Calculated properties

## CdLaCsTe₃ [Cmcm]
r2SCAN results
incompressibility: 17 GPa

## Na4TeO5 [P-1]
HSE06 results
calculated smallest direct band-gap energy E_g,dir: 4.16 eV

## MoCa₂O₄ [Pbca]
r2SCAN results
net magnetization: 0.00 μB/atom

## Ga₂CuAsS₂ [I4̄m2]
HSE06 results
calculated smallest direct band-gap energy E_g,dir: 1.20 eV

## Ga₂Fe₃Mn₃ [Pmmm], (112) surface plane
r2SCAN results
surface energy γ: 1.74 J m⁻²

## PtTh₂P₂ [P6₃/mmc]
r2SCAN results
G: 68 GPa
Young's modulus (Y): 176 GPa

## SnZn₂SiN₄ [Pmn2₁]
derived from DFT (r2SCAN) results
band gap of the r2SCAN starting point for G0W0: 1.64 eV

## AgLi₂P [P6₃/mmc]
r2SCAN results
volume: 15.6 Å³/atom

## dolomite CaMg(CO3)2 [R-3]
HSE06 results
calculated smallest direct band-gap energy E_g,dir: 7.68 eV

## TaTi₄B₆ [Cmmm]
r2SCAN results
incompressibility: 240 GPa

## Ca₃SrO₄ [Pm3̄m]
r2SCAN results
formation energy: -3.12 eV per atom

## colquiriite-type CrCaLiF₆
HSE06 results
volume: 12.4 Å³/atom